First-principles data

hexagonal V3Ag2S6Te [P-62m, No. 189] by SevenNet-0 (machine-learned potential) → energy of formation -0.7 eV/atom
tetragonal NiCs2Br5 [I4mm, No. 107] by PET-OMat-S (machine-learned potential) → energy of formation -1.2 eV/atom
tetragonal Cu2Au3 [I4/mmm, No. 139] by PBEsol → energy of formation 0.0 eV/atom
orthorhombic ZnPt5Mn2 [Pbam, No. 55] by MACE-MPA-0 (machine-learned potential) → energy of formation -0.4 eV/atom
Ga3AlPN2As [Pm] by HSE06 (remark: doubtful: it includes the strain energy of another functional's geometry) → energy of formation -0.5 eV/atom
monoclinic NiCo3Se7S [Cm, No. 8] by r2SCAN (remark: doubtful: it includes the strain energy of another functional's geometry) → energy of formation -0.3 eV/atom
monoclinic Hg2Cd8Te3SSe6 [Pm, No. 6] by PBEsol → energy of formation -0.4 eV/atom
Au3Ag3Al2 [P-62m] by LDA (remark: doubtful: it includes the strain energy of another functional's geometry) → energy of formation -0.3 eV/atom
orthorhombic Zn2MgTe3 [C2221, No. 20] by AM05 (remark: doubtful: it includes the strain energy of another functional's geometry) → energy of formation -0.4 eV/atom
Ni4AgS8 [F-43m] by r2SCAN → energy of formation -0.3 eV/atom
Sb2Ga2SSe5 [Cm] by PET-MAD-S 1.6 (machine-learned potential) (remark: doubtful: it includes the strain energy of another functional's geometry) → energy of formation -0.4 eV/atom
monoclinic Sn2CaK2S4 [C2/m, No. 12] by SevenNet-l3i5 (machine-learned potential) → energy of formation -1.1 eV/atom